With DFT (r2SCAN), we obtain for an O atom (bonded to 3 In; 3.12 Å from the defect) at an O vacancy holding one H (charge +1; as H on metal; the missing O was bonded to 2 In, 1 Ga and 1 Zn; nearest metals Zn at 2.1 Å, Ga at 2.2 Å, In at 2.6 Å, In at 2.7 Å and Ga at 3.3 Å) in InGaZnO4 in a low-density amorphous state at 4.75 g/cm³ (remark: not checked against measurements; a learned potential made the glass; without the cell's charged background, about 0.2 eV higher per unit of positive charge; with the core hole its sign may differ) an initial-state O 1s core-level binding energy shift relative to the O average in the defect-free film of 0.17 eV and an initial-state O 1s core-level binding energy shift relative to the same atom in the defect-free structure of 0.25 eV.